Simulation summary

r2SCANh gives CaCu2V2O8 in P21/c a volume per atom of 12.9 Å³/atom.

r2SCAN+D4 predicts that NbTeSe in P2₁/m has a volume per atom of 24.6 Å³/atom.

r²SCAN predicts that Os₅TaHf₄ in P4/mmm has a volume per atom of 16.8 Å³/atom.

r²SCAN gives ordered Sc₂Ge₁.₈₇₅Si₀.₁₂₅O₇ in R-3m a volume per atom of 10.0 Å³/atom.